Computed values

ZrWTi2C4 (R-3m) was studied in PET-OMat-S (machine-learned potential), where its bulk modulus B_0 equals 261 GPa.
Measurements on HfGeO4 (I41/a) find a bulk modulus of 242 GPa. HfGeO4 (Cmmm) was studied in LDA, where its bulk modulus B_0 equals 250 GPa.
Within r²SCAN, Sn4S5Se3 (R3m) is found to have a bulk modulus B_0 of 42 GPa.
Within PET-OMat-S (machine-learned potential), Si4SnGe3 (P-43m) is found to have a bulk modulus B_0 of 66 GPa.
In the lab, Ta2N (phase not stated) shows a bulk modulus of 360 GPa. Within GGA-PBE, Ta2N (P-31m) is found to have a bulk modulus B_0 of 283 GPa.
Within MACE-MPA-0 (machine-learned potential), Sc2Al5InO12 (R3) is found to have a bulk modulus B_0 of 187 GPa.
Within GGA-PBE, B4N3P (Cm) is found to have a bulk modulus B_0 of 277 GPa.
CaF2-type NiSi2 was studied in GFN1-xTB (tight binding), where its bulk modulus B_0 equals 98 GPa.